Computed values

According to DFT-PBE, Hf2CaPbO6 [P4/mmm, No. 123] (under 3 GPa) (remark: doubtful) has a hole mass (harmonic mean over directions) of 0.544 m_e.
According to DFT (LDA), ordered Sc0.5In0.25Ga0.25N [Pmm2, No. 25] (-0.5% (001) biaxial strain) (remark: doubtful) has a hole mass (harmonic mean over directions) of 0.592 m_e.
According to DFT-PBE, YGa2N3 [P-3m1] (on the lattice of YSc2N3) has a hole mass (harmonic mean over directions) of 0.657 m_e.
At the SCAN level, Sr2ZrTiO6 [Fm-3m] shows a hole mass (harmonic mean over directions) of 1.266 m_e.
According to DFT-PBE, Sn2HfSr3O9 [P4/mmm, No. 123] has a hole mass (harmonic mean over directions) of 1.764 m_e.
At the DFT-PBEsol level, GeSi5N8 [I-4] (+4.5% biaxial strain in the (100) plane, other dimensions held) (remark: doubtful) shows a hole mass (harmonic mean over directions) of 1.390 m_e.
At the DFT-PBE level, Bi2YO4Cl [P4/mmm, No. 123] shows a hole mass (harmonic mean over directions) of 0.937 m_e, a shear modulus (Hill average) of 33.49 GPa, a Young's modulus (Hill average) of 86.11 GPa, an elastic constant C11 of 161.8 GPa and an elastic constant C12 of 84.17 GPa.
According to DFT-PBEsol, Al3PAs2 [Imm2, No. 44] (uniaxial strain ∥ [010]: -2%) has a hole mass (harmonic mean over directions) of 0.276 m_e, an energy relative to the unstrained cell of 3.146 meV/atom and a uniaxial stress, positive in tension of -2.308 GPa.